r2SCAN-D4//PBE0-D3(BJ) predicts that the gas-phase reaction RuOF4 → RuOF3 + F (remark: not checked against measurements) has a reaction enthalpy ΔrH at T = 298 K of 326.0 kJ/mol.

PBE0-D3(BJ) gives the gas-phase reaction Al(CH3CH(CH2)CH3)2Br → Al(CH3CH(CH2)CH3)2 + Br (remark: not checked against measurements) a reaction enthalpy ΔrH at T = 298 K of 436.3 kJ/mol and an entropy change of the reaction at 298 K and 1 bar of 131 J/(mol K).

r2SCAN-D4//ωB97X-D3(BJ) gives the gas-phase reaction Mo(cyclo[CH2CHCHCHCHCHCH])(CO)2 + C6H5OH → MoH(cyclo[CH2CHCHCHCHCHCH])(OC6H5)(CO)2 (second reactant: a molecular model of a phenolic hydroxyl; surface modeled: an oxidised carbon mask, or a resist) (remark: not checked against measurements; a species has a lower, rearranged form) an enthalpy change of the reaction at 298 K of -63.0 kJ/mol.

r2SCAN+rVV10//PBE0-D3(BJ) gives the gas-phase reaction Sc(Me-amd)Cp2 → ScHCp2 + CH3NC(CH3)NCH2 (Me-amd: N,N'-dimethylacetamidinate) (remark: not checked against measurements) a reaction enthalpy ΔrH at T = 298 K of 337.8 kJ/mol.

ωB97M-V//PBE0-D3(BJ) in PySCF predicts that the gas-phase reaction SiHMe(OEt)2 → SiH2Me(OEt) + MeCHO (remark: not checked against measurements) has a reaction enthalpy ΔHr at T = 298 K of 179.7 kJ/mol.

r2SCAN-D4//ωB97X-D3(BJ) predicts that the silylation channel of the gas-phase NbCl5 + Si2H6 reaction leading to Nb(SiH3)Cl4 + SiH3Cl (remark: not checked against measurements) has an enthalpy change of the reaction at 298 K of 21.1 kJ/mol.

r2SCAN-D4//PBE0-D3(BJ) gives the gas-phase reaction ZrI3 → ZrI2 + I (remark: not checked against measurements; a ground state's spin is unsure) a reaction enthalpy ΔrH at T = 298 K of 358.3 kJ/mol.

ωB97M(2)//PBE0-D3(BJ) gives the gas-phase reaction Ti(OMe)4 + NH3 → Ti(NH2)(OMe)3 + MeOH (remark: not checked against measurements) a reaction enthalpy ΔHr at T = 298 K of 68.1 kJ/mol.

ωB97M-V//PBE0-D3(BJ) predicts that the gas-phase reaction Si(OMe)4 + H2O → Si(OH)(OMe)3 + MeOH (remark: not checked against measurements) has a reaction enthalpy ΔHr at T = 298 K of 3.5 kJ/mol, a Gibbs free energy of reaction at 298 K and 1 bar of -4 kJ/mol, a Gibbs free energy of reaction at 500 K and 1 bar of -11 kJ/mol and a Gibbs free energy of reaction at 700 K and 1 bar of -19 kJ/mol.

ωB97M-V//PBE0-D3(BJ) predicts that the gas-phase reaction Zn(nPr)Cl → ZnHCl + propene (remark: not checked against measurements) has a reaction enthalpy ΔHr at T = 298 K of 95.4 kJ/mol, a Gibbs free energy of reaction at 298 K and 1 bar of 52 kJ/mol, a Gibbs free energy of reaction at 500 K and 1 bar of 21 kJ/mol and a Gibbs free energy of reaction at 700 K and 1 bar of -10 kJ/mol.

CCSD(T)//ωB97X-D3(BJ) gives the exchange reaction Si(OCH3)4(g) + AlH3(g) → SiH(OCH3)3(g) + AlH2(CH3O)(g) (remark: not checked against measurements) an enthalpy change of the reaction at 298 K of -15.5 kJ/mol.

ωB97M-V//PBE0-D3(BJ) gives the gas-phase reaction Sn(iPr)(NMe2)3 + HF → SnF(NMe2)3 + C3H8 (remark: not checked against measurements) a reaction enthalpy ΔHr at T = 298 K of -86.4 kJ/mol, a Gibbs free energy of reaction at 298 K and 1 bar of -97 kJ/mol, a Gibbs free energy of reaction at 500 K and 1 bar of -104 kJ/mol and a Gibbs free energy of reaction at 700 K and 1 bar of -111 kJ/mol.